Computed values

bare Ru(0001) slab, reaction [C8H17S]* + HfCp(NMe2)3 → NMe2* + [C8H17S]Hf(C5H5)(NMe2)2 (HfCp(NMe2)3 = (cyclopentadienyl)tris(dimethylamido)hafnium) at a full inhibitor layer of 1-octanethiol (bound by OctSH → C8H17S* + ½ H2; 5.7 per nm²), less one molecule per cell,, 1.57 nm² supercell, gas pressure 10 Pa; transition-state theory on optB88-vdW//r2SCAN+rVV10 (remark: not checked against measurements; from a constrained structure, not a true saddle; the reference layer relaxed to a lower form; with estimated vibrations); base-10 logarithm of the unimolecular rate constant from the adsorbed state in s⁻¹ at 250 °C -47.7
β-Si3N4(0001) with 6.0 OH and 6.0 NH per nm², carrying the product of O-H* + Ru(EtCp)(NC4H4) → O-Ru(EtCp)* + pyrrole, reaction Ru(EtCp)* + H2 → RuH* + EtCpH, 1.50 nm² supercell, gas pressure 10 Pa; transition-state theory on HSE06-D3(BJ)//r2SCAN+rVV10 (remark: not checked against measurements; a spin crossing wasn't calculated; other bonds change too; the saddle may be that of another motion; the slab has a lower form; with estimated vibrations); lg(r_net / s⁻¹) per site, competing pathways excluded, T = 150 °C -44.3; lg(r_net / s⁻¹) per site, competing pathways excluded, T = 250 °C -35.3; lg(r_net / s⁻¹) per site, competing pathways excluded, T = 350 °C -29.2; lg(r_net / s⁻¹) per site, competing pathways excluded, T = 450 °C -24.8
bare TiN(100), reaction InMe3 → C3H8In* + H* (by C-H scission, on the surface's metal atoms; InMe3 = trimethylindium) at a full inhibitor layer of butanethiol (bound by BuSH → C4H9S* + ½ H2; 5.6 per nm²), less one molecule per cell,, 1.78 nm² cell; rev-vdW-DF2//r2SCAN+rVV10 (remark: not checked against measurements; from a constrained structure, not a true saddle; the reference layer relaxed to a lower form); transition-state energy relative to the separated reactants 2.38 eV; inhibitor-induced shift in transition-state energy (inhibited minus uninhibited surface, each at its best site) 1.69 eV
distorted cubic TaN(100), bare, reaction Ru(EtCp)(dmpd) → C14H19Ru* + H* (by C-H scission, on the surface's metal atoms; Ru(EtCp)(dmpd) = (2,4-dimethylpentadienyl)(ethylcyclopentadienyl)ruthenium), 1.54 nm² periodic slab model; RPBE//r2SCAN+rVV10 (remark: r2SCAN+rVV10 missed its lab check on barriers; a higher saddle may lie on the way; a structure isn't fully relaxed; its electronic state is in doubt; other bonds change too; the ideal slab's distortion is peculiar to this cell); transition-state energy relative to the separated reactants 1.38 eV